Computed values

We ran HSE06 hybrid DFT on Ir1 Pt1 Rh2 [I$\bar{4}$m2] and found that its lowest optical phonon at the zone centre (negative if imaginary) is 140.5 cm⁻¹.
When Cs1 K1 Li4 Rb2 Te4 [I4mm] is calculated with rev-vdW-DF2, the volume is 32.1 Å³ per atom.
We ran DFT-LDA on Al2 C3 Ta1 [P$\bar{3}$m1] and found that its volume is 10.0 Å³ per atom.
When ordered W$_{0.5}$Mo$_{0.5}$Ru [Cmmm] is calculated with PET-OMAD-S (machine-learned potential) (remark: without LO-TO splitting), the top optical phonon is 228 cm⁻¹.